{"formula": "Hf2WGa2", "sg": "P4/mbm", "case": "(100) surface, 6.9 Å film", "xc": "DFT (LDA)", "DOS within ~0.2 eV of E_F [states/eV per atom]": 0.757}
{"formula": "ZnPdRhMg", "sg": "#216", "xc": "WC", "DOS within ~0.2 eV of E_F [states/eV per atom]": 0.306, "avg. Fermi velocity v_F [10⁵ m/s]": 6.609}
{"formula": "YCo4Sn6", "sg": "I-42m", "case": "(001) surface, 13.9 Å film", "xc": "hybrid DFT (HSE06)", "DOS within ~0.2 eV of E_F [states/eV per atom]": 0.423}
{"formula": "Co2TmB2C", "sg": "#139", "xc": "HISS", "DOS within ~0.2 eV of E_F [states/eV per atom]": 0.250, "electron spin polarization in an energy window around E_F [%]": -26.15, "largest atomic spin magnetic moment [μB]": 1.945}
{"formula": "NiPdGe", "sg": "#189", "case": "(10-10) slab, 21.5 Å thin film", "xc": "HSE12s", "DOS within ~0.2 eV of E_F [states/eV per atom]": 0.225}
{"formula": "Y2La3", "sg": "#166", "xc": "DFT (r2SCAN)", "DOS within ~0.2 eV of E_F [states/eV per atom]": 1.389}
{"formula": "RhMn3", "case": "slab cut parallel to the (111) plane, ca. 8 Å thick, outermost manganese exchanged for iron", "xc": "hybrid DFT (HSE06)", "remark": "doubtful: the cells may be in different spin or electronic states, so their differences needn't come from the stated change", "DOS within ~0.2 eV of E_F [states/eV per atom]": 0.380}
{"formula": "YLaBC2", "sg": "#107", "case": "(100) slab, 11.2 Å thin film", "xc": "DFT-PBEsol", "DOS within ~0.2 eV of E_F [states/eV per atom]": 0.483}
{"formula": "FeGa2Al6", "case": "(10-10) film, about 12 Å thick (on the ordered crystal's own axes)", "xc": "SOGGA", "DOS within ~0.2 eV of E_F [states/eV per atom]": 0.398, "electron spin polarization in an energy window around E_F [%]": 1.25, "largest atomic spin magnetic moment [μB]": 0.618}
{"formula": "Ba2RhNi2", "sg": "R-3m", "xc": "HISS", "DOS within ~0.2 eV of E_F [states/eV per atom]": 0.458}
{"formula": "InRu3Sc2", "sg": "#65", "case": "(100) slab, 8.8 Å thin film", "xc": "r²SCAN+D3(BJ)-ATM", "DOS within ~0.2 eV of E_F [states/eV per atom]": 0.967}
{"formula": "Ti2TaMn3", "sg": "P4/mmm", "case": "(110) surface, 8.4 Å film", "xc": "DFT (r2SCAN)", "remark": "doubtful", "DOS within ~0.2 eV of E_F [states/eV per atom]": 1.201}
{"formula": "fcc Ni", "case": "(111) slab, 8.0 Å thin film", "xc": "DFT (LDA)", "DOS within ~0.2 eV of E_F [states/eV per atom]": 1.825, "electron spin polarization in an energy window around E_F [%]": -79.82, "largest atomic spin magnetic moment [μB]": 0.671}
{"formula": "Ru3NbGe2", "sg": "#123", "case": "(110) slab, 8.5 Å thin film", "xc": "DFT (r2SCAN)", "DOS within ~0.2 eV of E_F [states/eV per atom]": 0.407}
{"formula": "ZnMg3Ca", "sg": "#11", "case": "(010) slab, 8.5 Å thin film", "xc": "DFT (r2SCAN)", "remark": "doubtful", "DOS within ~0.2 eV of E_F [states/eV per atom]": 0.453}
{"formula": "W3Ta2", "case": "slab cut parallel to the (001) plane, ~8 Å thick ({100} of the parent cubic lattice), outermost W replaced by Nb", "xc": "LDA+SOC", "DOS within ~0.2 eV of E_F [states/eV per atom]": 1.137}